adsorbed SiH3 on the Si-terminated (111) surface of C54-phase TiSi2 at a CH3CH(CH3)O precoverage of 4.4 nm⁻², A = 1.36 nm² | rev-vdW-DF2 (remark: the surface itself rearranges; an adsorbed state may be short-lived; the layer has a lower arrangement that the search missed; the search may have missed a lower arrangement of the layer) | shortest bond from adsorbate Si to surface Si 2.29 Å | shortest bond from adsorbate Si to surface Ti 2.70 Å | shortest bond from adsorbate H to surface Ti 1.89 Å | longest Si-H bond length within the adsorbate 1.62 Å
SiCl on Si/Mo(110) at an Si precoverage of 14.3 atoms/nm², A = 1.12 nm² | rev-vdW-DF2 | shortest bond from adsorbate Si to surface Si 2.33 Å | Si-Cl bond length within the adsorbate 2.07 Å
SiBrCl adsorbed on the Si-terminated NbSi2(10-12) surface | rev-vdW-DF2 | shortest bond from adsorbate Si to surface Si 2.42 Å | shortest bond from adsorbate Si to surface Nb 2.51 Å | shortest bond from adsorbate Br to surface Nb 2.89 Å | Cl-Si bond length within the adsorbate 2.08 Å | Si-Br bond length within the adsorbate 2.38 Å
SiH3 adsorbed on Si-terminated NiSi2(111) precovered with 3.3 acac per nm², 1.54 nm² cell, acac: acetylacetonate | rev-vdW-DF2 | shortest bond from adsorbate Si to surface Si 2.33 Å | longest Si-H bond length within the adsorbate 1.50 Å
SiCl2CH3 adsorbed on Si-terminated tetragonal MoSi2(112) | rev-vdW-DF2 (remark: some starts fell apart, so it may be short-lived) | shortest bond from adsorbate Si to surface Si 2.34 Å | C-H bond length within the adsorbate 1.10 Å | C-Si bond length within the adsorbate 1.86 Å | Si-Cl bond length within the adsorbate 2.09 Å
adsorbed SiH3SiH2 on Si-terminated TaSi2(10-12) carrying 6.5 pre-adsorbed I per nm², A = 1.53 nm² | rev-vdW-DF2 (remark: the surface itself rearranges; an adsorbed state may be short-lived; the search may have missed a lower arrangement of the layer) | shortest bond from adsorbate Si to surface Si 2.38 Å | longest Si-H bond length within the adsorbate 1.50 Å | Si-Si bond length within the adsorbate 2.36 Å
cyclo-C(CH2CH3)(Si)CHCHCHCH adsorbed on the Ni/Si-terminated NiSi(111) surface | rev-vdW-DF2 | shortest bond from adsorbate Si to surface Si 2.38 Å | shortest bond from adsorbate Si to surface Ni 2.48 Å | shortest bond from adsorbate C to surface Si 1.93 Å | longest C-C bond length within the adsorbate 1.57 Å | C-Si bond length within the adsorbate 2.03 Å
SiF2I adsorbed on Si-terminated ZrSi2(021) (axes c < a < b) | rev-vdW-DF2 | shortest bond from adsorbate Si to surface Si 2.30 Å | shortest bond from adsorbate I to surface Zr 3.32 Å | F-Si bond length within the adsorbate 1.60 Å | Si-I bond length within the adsorbate 2.50 Å